Computed values

Within r2SCAN, AlMo4 (I4/m) is found to have a density of states within about 0.2 eV of the Fermi level of 0.530 states/eV per atom.